Simulation summary

Sn7Si (space group Cm) | DFT (PBEsol) | atomic volume 32.7 Å³/atom
molybdenum mononitride (space group P63mc, #186) | rVV10 | N(E) within ~0.2 eV of EF 0.702 states/eV per atom
IrCoGeSi (space group P21, #4), +0.75% strain applied along the [100] axis | DFT (PBE) | atomic volume 13.3 Å³/atom
diiron trioxide (space group R-3c, #167), +3% (0001) biaxial strain | DFT (PBEsol) (remark: doubtful: the average over energy may be far from the value at the Fermi level itself, and can even change the other way) | N(E) within ~0.2 eV of EF 0.836 states/eV per atom
HfZr2NbS8 (space group Pmm2, #25) | DFT (PBEsol) | density ρ 5.072 g/cc | mean distance to the closest neighbouring atom 2.511 Å | lattice parameter along the a axis 4.321 Å | length of lattice vector b 4.321 Å | cell length c 12.46 Å | mean first-shell distance at the S site 2.763 Å
TaMoC2 (space group P4/mmm) | r2SCAN meta-GGA | heat of formation -0.31 eV atom⁻¹
spinel Mg2VO4, ferromagnetic (001) planes stacked antiferromagnetically | DFT-LDA | largest single-site spin moment (m_max) 1.004 μB
Ba3TiO5 (space group I4/mcm, #140) | RPBE | calculated minimum direct energy gap 2.917 eV
Li3V3NbO8 (space group C2/m, #12), -1.5% (001) biaxial strain | DFT (PBE) | N(E) within ~0.4 eV of EF 0.416 states/eV per atom | electron spin polarization in an energy window around EF 14.27 % | largest single-site spin moment (m_max) 1.494 μB
Re3B (space group Cmcm) | LDA (VWN) | N(E) within ~0.2 eV of EF 0.558 states/eV per atom
NiSi (space group P63/mmc), started as wurtzite | DFT (PBEsol) (remark: doubtful: it includes the strain energy of another functional's geometry) | E − E(P213) 462.6 meV atom⁻¹
CaCdO2 (space group P4/mmm, #123) | rSCAN | atomic volume 13.4 Å³/atom
TiSiO4 (space group F-43m) | DFT (PBEsol) | isotropic shear modulus μ (Hill approximation) 25.68 GPa | modulus of elasticity (Hill average) 71.76 GPa | c11 138.6 GPa | c12 104.6 GPa | c44 33.92 GPa
cubic zirconium(IV) oxide | DFT (PBEsol) | Poisson's ratio (Voigt–Reuss–Hill average) 0.307 | longitudinal sound speed in the polycrystalline material 8.003 km/s | polycrystalline transverse sound velocity 4.223 km/s | θD from the mean sound velocity 636.8 K [observed: Poisson's ratio 0.31 (cubic, 298 K); ZrO2 (phase not stated): longitudinal speed of sound 7020 m/s, or 7.02 km/s (ceramic, sample density 5.70 g/cm3), transverse speed of sound 3660 m/s (ceramic, sample density 5.70 g/cm3)]
Fe2Co3Cu3 (space group P4mm, #99), +2.4% (001) biaxial strain | DFT (PBE) | lattice parameter along the a axis 3.712 Å | cell length c 6.787 Å | density ρ 8.509 g/cc | mean distance to the closest neighbouring atom 2.467 Å | distance from copper to the closest atom in its first coordination shell 2.516 Å | longest Cu–neighbour distance in the first coordination sphere 2.628 Å
PtSe (space group P42/m) | vdW-DF-cx (remark: doubtful: it includes the strain energy of another functional's geometry) | heat of formation -0.24 eV atom⁻¹
barium zinc oxide (space group P3121, #152), -0.75% (0001) biaxial strain | DFT (PBE) | lattice parameter along the a axis 5.925 Å | cell length c 6.880 Å | density ρ 5.590 g/cc | mean distance to the closest neighbouring atom 2.127 Å | distance from zinc to the closest atom in its first coordination shell 1.944 Å | longest Zn–neighbour distance in the first coordination sphere 2.062 Å [observed: unstrained BaZnO2 (hexagonal, distorted low-quartz type, P3121): a = 5.927 Å]
HfZr (space group Pm-3m, #221) | r2SCAN meta-GGA | N(E) within ~0.2 eV of EF 1.906 states/eV per atom | mean Fermi velocity ⟨vF⟩ 3.659 10⁵ m/s | total energy with respect to the CuPt structure type 92.59 meV atom⁻¹
AuNiIn8 (space group C222) | MACE-MPA-0 (machine-learned potential) | lowest ω_opt(Γ) (< 0 if imaginary) 38.62 cm⁻¹
cubic barium zirconium oxide (space group Pm-3m, #221), -0.8% strain applied along the [110] axis | r2SCAN meta-GGA (remark: doubtful) | hole effective mass (harmonic mean over directions) 1.216 m0
HgBe3S3Se (space group P3m1) | PET-OMat-S+D3(BJ) (machine-learned potential) (remark: without LO-TO splitting) | ω_max(Γ) 652 cm⁻¹
Li5Mg7Fe4 (space group R3m) | DFT (PBE) | largest single-site spin moment (m_max) 2.630 μB
MgHgZnS3 (space group P3m1, #156) | MACE-MPA-0 (machine-learned potential) | c44 17.38 GPa
Mg2CdZnO4 (space group C2/m, #12) | DFT (PBEsol) | isotropic shear modulus μ (Hill approximation) 78.84 GPa | modulus of elasticity (Hill average) 202.9 GPa | max. Γ phonon freq. (computed cell) 592.0 cm⁻¹ | energy difference ΔE with respect to the P4/mmm ordered configuration -32.61 meV atom⁻¹
Ba2ZrNbO6 (space group P4/mmm, #123) | SevenNet-l3i5 (machine-learned potential) | heat of formation -2.98 eV atom⁻¹
TiVSi2 (space group R-3m, #166) | DFT (PBEsol) | heat of formation -0.27 eV atom⁻¹
Ga2PAs (space group Pm, #6) | GFN1-xTB (tight binding) (remark: without LO-TO splitting) | ω_max(Γ) 323 cm⁻¹
NbTi3Si4 (space group Pmmm, #47) | DFT (PBEsol) | lattice parameter along the a axis 3.552 Å | length of lattice vector b 4.303 Å | cell length c 7.579 Å | density ρ 5.002 g/cc | mean distance to the closest neighbouring atom 2.588 Å
Ca3Cu3SbPAs (space group P-6) | MACE-MPA-0 (machine-learned potential) | atomic volume 19.9 Å³/atom
Co2MoVAs4 (space group P-6m2, #187) | PET-OMat-S (machine-learned potential) | lowest ω_opt(Γ) (< 0 if imaginary) 92.22 cm⁻¹
CaZn3O4 (space group Pmm2, #25) | r2SCAN meta-GGA | heat of formation -1.97 eV atom⁻¹
Nb3WO8 (space group Cmmm, #65), at a pressure of 9 GPa | r2SCAN meta-GGA | longest W–neighbour distance in the first coordination sphere 2.017 Å | volumetric strain -3.187 %